| crystal | symmetry | functional | result |
|---|---|---|---|
| B3 Fe1 Ir3 Rh1 | Pmmm | r2SCAN | abs(m<sub>spin</sub>) on Fe (SOC) 3.34 μB; abs(m<sub>spin</sub>) on Rh (SOC) 0.30 μB |
| Cs1 Mn1 S3 Sc1 | Cmcm | r2SCAN+rVV10 | magnitude of the Mn quadrupole coupling constant 27.2 MHz; max. NQR freq. (Mn) 7.98 MHz; EFG V<sub>zz</sub> (Sc) 1.92 ×10²¹ V/m²; (V<sub>xx</sub> − V<sub>yy</sub>)/V<sub>zz</sub> at the Sc site 0.49; magnitude of the Sc quadrupole coupling constant 10.2 MHz; max. NQR freq. (Sc) 2.13 MHz |